Simulation summary

## rhombohedral SrBiFeNbO6 [R3, rhombohedral]
PBEsol results
remark: doubtful: the cell is unstable against strain in DFT
incompressibility: 106 GPa

## tetragonal Ag5Li3 [P4/mmm, tetragonal]
r2SCAN results
atomic volume: 17 Å³/atom

## Mg6Cd2Zn4Te3Se9 [Pm]
PBEsol+D3(BJ) results
calculated band gap: 0.5 eV

## monoclinic HfTaSe3Te [Pm, monoclinic]
HSE06 results
density of states within about 0.4 eV of the Fermi energy: 0.355 states/eV per atom

## trigonal MnNiS2O8 [P-3m1, trigonal]
PBEsol+U results
magnetic moment: 0.6 μB per atom

## orthorhombic Nb3TeSe [Cmcm, orthorhombic]
r²SCAN+rVV10 results
remark: doubtful
density of states within about 0.2 eV of the Fermi energy: 0.464 states/eV per atom

## orthorhombic Ga6AlPSb6 [Imm2, orthorhombic]
GAM results
formation energy from the elements: -0.1 eV atom⁻¹

## CuAgHgSnTe4 [I-4], +0.75% biaxial strain in the (001) plane
HSE06 results
calculated band gap: 0.2 eV